Simulation summary

formula, space group, functional, remark, highest optical phonon frequency at Γ [cm⁻¹]
Li2SrSnS4, I-42m, r2SCAN, without LO-TO splitting, 365
PtSnSe, Pca2_1, r2SCAN, without LO-TO splitting, 215
sodium aluminum tetrafluoride, C2, r2SCAN, without LO-TO splitting, 695
CsI3Cl2, Amm2, r2SCAN+rVV10, without LO-TO splitting, 253